Computed values

1. NbTaC2 (P-6m2): DFT (PBEsol) average DOS within approximately ±0.4 eV of the Fermi level 0.388 states/eV per atom
2. MoWSi4, (100)-oriented film, approximately 8 Å in thickness, {001}-oriented in the parent tetragonal frame, aluminum in place of the outermost silicon: DFT (PBEsol) average DOS within approximately ±0.2 eV of the Fermi level 0.767 states/eV per atom